Relaxed structures from a DFT study of these cases:
- solid Fe(hfac)2(thf)2; molecular crystal
- gaseous Fe(hfac)2(thf)2

They can include metastable forms, forms that only their symmetry keeps from distorting, and reference structures, such as a clean host or a free molecule. Many lattices were held, and may come from another functional.

The crystal (FeC18H18O6F12, net moment 32 μB), relaxed in rev-vdW-DF2 with the lattice free:
{"group": "Pna2_1", "cell": {"a": 17.721, "b": 20.391, "c": 12.581}, "sites": [["C", "4a", 0.0297, 0.9216, 0.1365], ["C", "4a", 0.0339, 0.7216, 0.5527], ["C", "4a", 0.0434, 0.2454, 0.3677], ["C", "4a", 0.0468, 0.9771, 0.0598], ["C", "4a", 0.0492, 0.0198, 0.2379], ["C", "4a", 0.0523, 0.4754, 0.1178], ["C", "4a", 0.0576, 0.23, 0.5565], ["C", "4a", 0.0601, 0.1922, 0.451], ["C", "4a", 0.0644, 0.9462, 0.2409], ["C", "4a", 0.0661, 0.6712, 0.4754], ["C", "4a", 0.0682, 0.7749, 0.3893], ["C", "4a", 0.0761, 0.5322, 0.2817], ["C", "4a", 0.0841, 0.4273, 0.1994], ["C", "4a", 0.0847, 0.3036, 0.4149], ["C", "4a", 0.1087, 0.6132, 0.9307], ["C", "4a", 0.1151, 0.713, 0.4009], ["C", "4a", 0.1249, 0.3586, 0.7628], ["C", "4a", 0.1262, 0.4718, 0.2781], ["C", "4a", 0.1291, 0.8691, 0.7106], ["C", "4a", 0.1294, 0.5837, 0.8226], ["C", "4a", 0.1354, 0.1131, 0.9255], ["C", "4a", 0.1424, 0.6895, 0.0728], ["C", "4a", 0.1497, 0.3262, 0.8672], ["C", "4a", 0.1503, 0.9351, 0.5513], ["C", "4a", 0.1579, 0.172, 0.0918], ["C", "4a", 0.158, 0.434, 0.6189], ["C", "4a", 0.159, 0.6576, 0.9772], ["C", "4a", 0.1604, 0.8424, 0.8156], ["C", "4a", 0.1682, 0.0852, 0.8223], ["C", "4a", 0.1755, 0.9086, 0.6474], ["C", "4a", 0.1777, 0.3968, 0.7081], ["C", "4a", 0.1842, 0.1431, 0.9981], ["C", "4a", 0.1982, 0.7412, 0.1145], ["C", "4a", 0.2002, 0.985, 0.4932], ["C", "4a", 0.2134, 0.2108, 0.1608], ["C", "4a", 0.2165, 0.4819, 0.5734], ["F", "4a", 0.097, 0.6194, 0.7418], ["F", "4a", 0.1031, 0.5212, 0.8128], ["F", "4a", 0.1169, 0.2664, 0.8802], ["F", "4a", 0.1206, 0.8664, 0.9005], ["F", "4a", 0.128, 0.364, 0.9524], ["F", "4a", 0.1432, 0.1199, 0.7362], ["F", "4a", 0.1456, 0.0217, 0.8077], ["F", "4a", 0.154, 0.7757, 0.8191], ["F", "4a", 0.1609, 0.7957, 0.1498], ["F", "4a", 0.1616, 0.0421, 0.4767], ["F", "4a", 0.183, 0.5398, 0.5465], ["F", "4a", 0.2, 0.2768, 0.1502], ["F", "4a", 0.2048, 0.5824, 0.804], ["F", "4a", 0.2052, 0.1962, 0.2658], ["F", "4a", 0.213, 0.7005, 0.6345], ["F", "4a", 0.2216, 0.9622, 0.3957], ["F", "4a", 0.2258, 0.318, 0.875], ["F", "4a", 0.2266, 0.996, 0.1426], ["F", "4a", 0.2342, 0.8573, 0.8319], ["F", "4a", 0.2354, 0.5005, 0.0471], ["F", "4a", 0.239, 0.7176, 0.1985], ["F", "4a", 0.245, 0.0859, 0.819], ["F", "4a", 0.2488, 0.7613, 0.0397], ["F", "4a", 0.2494, 0.4576, 0.4833], ["Fe", "4a", 0.0009, 0.1269, 0.0625], ["Fe", "4a", 0.0048, 0.378, 0.6037], ["H", "4a", 0.0031, 0.2258, 0.5979], ["H", "4a", 0.0046, 0.9671, 0.7768], ["H", "4a", 0.0046, 0.5371, 0.5894], ["H", "4a", 0.0059, 0.9825, 0.9947], ["H", "4a", 0.0177, 0.7442, 0.8639], ["H", "4a", 0.0192, 0.1517, 0.4489], ["H", "4a", 0.0205, 0.6478, 0.4296], ["H", "4a", 0.0225, 0.7689, 0.3304], ["H", "4a", 0.0246, 0.2885, 0.0772], ["H", "4a", 0.0278, 0.5258, 0.3362], ["H", "4a", 0.0317, 0.0848, 0.6447], ["H", "4a", 0.0378, 0.4015, 0.2398], ["H", "4a", 0.039, 0.9235, 0.3113], ["H", "4a", 0.0546, 0.875, 0.1102], ["H", "4a", 0.0628, 0.2318, 0.2879], ["H", "4a", 0.0653, 0.3518, 0.3879], ["H", "4a", 0.0692, 0.7283, 0.6239], ["H", "4a", 0.0899, 0.4823, 0.049], ["H", "4a", 0.0949, 0.05, 0.2715], ["H", "4a", 0.0981, 0.6328, 0.517], ["H", "4a", 0.1009, 0.8194, 0.3715], ["H", "4a", 0.1033, 0.2165, 0.6117], ["H", "4a", 0.1042, 0.9738, 0.0266], ["H", "4a", 0.106, 0.5779, 0.3008], ["H", "4a", 0.1168, 0.1715, 0.4375], ["H", "4a", 0.1208, 0.3904, 0.1621], ["H", "4a", 0.1254, 0.6895, 0.3237], ["H", "4a", 0.1255, 0.9366, 0.2421], ["H", "4a", 0.133, 0.4496, 0.357], ["H", "4a", 0.1464, 0.2996, 0.405], ["H", "4a", 0.1698, 0.7249, 0.4379], ["H", "4a", 0.1823, 0.4852, 0.2476], ["H", "4a", 0.2113, 0.6692, 0.9358], ["H", "4a", 0.2317, 0.9209, 0.6759], ["H", "4a", 0.2345, 0.4009, 0.74], ["H", "4a", 0.2441, 0.1453, 0.9797], ["O", "4a", 0.0343, 0.7839, 0.4943], ["O", "4a", 0.0421, 0.0365, 0.1248], ["O", "4a", 0.0439, 0.5959, 0.9654], ["O", "4a", 0.0475, 0.5388, 0.1732], ["O", "4a", 0.0553, 0.35, 0.74], ["O", "4a", 0.0607, 0.8527, 0.6928], ["O", "4a", 0.064, 0.1064, 0.9331], ["O", "4a", 0.0669, 0.2995, 0.5283], ["O", "4a", 0.0848, 0.6806, 0.1324], ["O", "4a", 0.088, 0.9232, 0.5039], ["O", "4a", 0.0905, 0.1727, 0.1271], ["O", "4a", 0.0954, 0.4342, 0.569]]}

A free molecule (18 C, 12 F, 1 Fe, 18 H and 6 O atoms, net moment 4 μB), relaxed in rev-vdW-DF2:
55
pbc="F F F"
H 2.625 -3.362 -0.316
H -3.162 3.337 0.449
H 1.834 2.858 0.409
H 2.864 1.422 0.714
H 0.658 1.631 -2.703
H 2.151 0.635 -2.748
H -2.354 -1.74 -0.902
H -3.621 -1.758 0.377
H -2.727 -1.1 2.745
H -0.953 -0.806 2.773
H 4.218 1.865 -1.272
H 3.876 3.54 -0.76
H 1.915 3.663 -2.254
H 3.113 2.817 -3.269
H -1.179 -3.587 0.123
H -2.8 -3.999 0.718
H -0.493 -3.124 2.307
H -2.129 -3.398 2.936
F 2.236 -2.433 3.226
F 3.705 -3.188 1.776
F 3.718 -1.067 2.351
F 1.436 -2.327 -3.64
F -0.083 -3.681 -2.807
F 2.052 -4.096 -2.493
F -0.368 3.932 2.84
F -2.535 4.17 2.573
F -1.748 2.443 3.682
F -4.351 2.998 -1.567
F -4.098 0.887 -2.128
F -2.905 2.44 -3.125
O 1.173 -0.777 1.228
O 0.19 -1.316 -1.339
O -0.441 1.607 1.325
O -1.453 0.999 -1.217
C 1.927 -2.534 -0.222
C -2.366 2.611 0.306
C 1.922 -1.776 0.955
C 1.063 -2.246 -1.287
C -1.42 2.426 1.321
C -2.324 1.869 -0.881
O 1.514 1.223 -0.851
O -1.81 -0.878 0.895
C 2.905 -2.127 2.076
C 1.126 -3.098 -2.559
C -1.527 3.254 2.607
C -3.429 2.06 -1.926
C 2.425 2.058 -0.068
C 1.664 1.508 -2.28
C -2.545 -1.899 0.166
C -1.762 -1.35 2.27
C 3.416 2.598 -1.088
C 2.536 2.756 -2.336
C -2.022 -3.223 0.728
C -1.552 -2.867 2.166
Fe -0.107 0.145 -0.003

A free molecule (18 C, 12 F, 1 Fe, 18 H and 6 O atoms, net moment 4 μB), relaxed in rev-vdW-DF2:
55
pbc="F F F"
H 3.15 2.716 -1.033
H -3.227 -3.112 1.119
H -2.331 1.624 1.759
H -0.904 2.704 1.661
H -2.331 1.057 -1.78
H -1.45 2.617 -1.879
H 1.138 -2.161 -1.882
H 1.587 -3.637 -0.954
H 2.026 -3.183 1.575
H 1.827 -1.456 2.04
H -2.098 4.302 0.258
H -3.45 3.743 1.279
H -4.078 2.031 -0.389
H -3.704 3.443 -1.413
H 3.326 -1.197 -1.553
H 3.826 -2.89 -1.375
H 3.731 -0.801 0.712
H 4.23 -2.488 0.95
F 2.03 3.233 2.438
F 3.572 1.666 2.48
F 3.798 3.394 1.142
F 0.92 2.156 -3.869
F 2.381 0.516 -3.932
F 3.03 2.544 -3.391
F -2.625 -0.918 4.009
F -3.066 -3.003 3.475
F -1.013 -2.411 3.986
F -3.885 -3.77 -1.058
F -2.096 -3.597 -2.324
F -3.662 -2.057 -2.415
O 1.279 0.91 1.067
O 0.799 0.422 -1.648
O -0.971 -0.731 1.752
O -1.435 -1.218 -0.97
C 2.396 1.98 -0.767
C -2.504 -2.344 0.858
C 2.126 1.736 0.585
C 1.708 1.308 -1.786
C -1.841 -1.656 1.881
C -2.248 -2.078 -0.493
O -1.303 1.608 -0.059
O 1.099 -1.962 0.174
C 2.892 2.517 1.658
C 2.021 1.639 -3.249
C -2.145 -2.007 3.343
C -2.984 -2.885 -1.57
C -1.784 2.335 1.117
C -2.085 1.981 -1.24
C 1.698 -2.539 -1.018
C 2.09 -2.138 1.223
C -2.69 3.421 0.554
C -3.284 2.736 -0.685
C 3.169 -2.111 -0.964
C 3.435 -1.846 0.545
Fe -0.091 -0.141 0.056
